{"compound": "niobium disilicide (NbSi2)", "space_group": "P6222", "system": "vacancy-mediated Sn diffusion, Si sublattice, paired with V_Si, rich limits at the elemental references or the onset of spontaneous vacancy formation, other compounds not considered", "method": "RPBE on r2SCAN geometries", "remark": "the same calculation in r2SCAN missed its lab check; diffusion in real samples may be far faster", "activation energy of diffusion with equilibrium vacancies, Nb-rich [eV]": 2.04, "activation energy of diffusion with equilibrium vacancies, Si-rich [eV]": 2.83}
{"compound": "AuAl2", "space_group": "Fm-3m", "system": "Ge migration by the vacancy mechanism, on Al's site, paired with a vacancy of Al, rich limits set by the pure elements or spontaneous vacancies, ignoring other compounds", "method": "r2SCAN", "remark": "this method missed its lab check; diffusion in real samples may be far faster", "activation energy of diffusion with equilibrium vacancies, Au-rich [eV]": 2.07, "activation energy of diffusion with equilibrium vacancies, Al-rich [eV]": 2.80}
{"compound": "ditantalum nitride (Ta2N)", "space_group": "P-31m", "system": "vacancy-mediated Be diffusion, Ta sublattice, paired with V_Ta, rich limits at the elemental references or the onset of spontaneous vacancy formation, other compounds not considered", "method": "RPBE on r2SCAN geometries", "remark": "the same calculation in r2SCAN missed its lab check; diffusion in real samples may be far faster", "activation energy of diffusion with equilibrium vacancies, Ta-rich [eV]": 4.87, "activation energy of diffusion with equilibrium vacancies, N-rich [eV]": 3.69}
{"compound": "TaN", "space_group": "P-62m", "system": "Mo migration by the vacancy mechanism, on Ta's site, paired with a vacancy of Ta, rich limits set by the pure elements or spontaneous vacancies, ignoring other compounds", "method": "PBEsol on r2SCAN geometries", "remark": "the same calculation in r2SCAN missed its lab check; may not be converged with the cell's size; diffusion in real samples may be far faster", "activation energy of diffusion with equilibrium vacancies, Ta-rich [eV]": 7.00, "activation energy of diffusion with equilibrium vacancies, N-rich [eV]": 4.31}
{"compound": "TiB2", "space_group": "P6/mmm", "system": "La migration by the vacancy mechanism, on Ti's site, paired with a vacancy of Ti, rich limits set by the pure elements or spontaneous vacancies, ignoring other compounds", "method": "r2SCAN", "remark": "this method missed its lab check; may not be converged with the cell's size; diffusion in real samples may be far faster", "activation energy of diffusion with equilibrium vacancies, Ti-rich [eV]": 10.62, "activation energy of diffusion with equilibrium vacancies, B-rich [eV]": 7.26}
{"compound": "zirconium nitride (ZrN)", "space_group": "Fm-3m", "system": "vacancy-mediated Rh diffusion, Zr sublattice, paired with V_Zr, rich limits at the elemental references or the onset of spontaneous vacancy formation, other compounds not considered", "method": "r2SCAN", "remark": "this method missed its lab check; diffusion in real samples may be far faster", "activation energy of diffusion with equilibrium vacancies, Zr-rich [eV]": 4.82, "activation energy of diffusion with equilibrium vacancies, N-rich [eV]": 2.61}
{"compound": "platinum dialuminide (PtAl2)", "space_group": "Fm-3m", "system": "vacancy-mediated Rh diffusion, Al sublattice, paired with V_Al, rich limits at the elemental references or the onset of spontaneous vacancy formation, other compounds not considered", "method": "RPBE on r2SCAN geometries", "remark": "the same calculation in r2SCAN missed its lab check; diffusion in real samples may be far faster", "activation energy of diffusion with equilibrium vacancies, Pt-rich [eV]": 1.83, "activation energy of diffusion with equilibrium vacancies, Al-rich [eV]": 3.14}
{"compound": "RuTi", "space_group": "Pm-3m", "system": "Au migration by the vacancy mechanism, on Ti's site, paired with a vacancy of Ti, rich limits set by the pure elements or spontaneous vacancies, ignoring other compounds", "method": "PBEsol on r2SCAN geometries", "remark": "the same calculation in r2SCAN missed its lab check; may not be converged with the cell's size; an upper bound; diffusion in real samples may be far faster", "activation energy of diffusion with equilibrium vacancies, Ru-rich [eV]": 5.22, "activation energy of diffusion with equilibrium vacancies, Ti-rich [eV]": 6.73}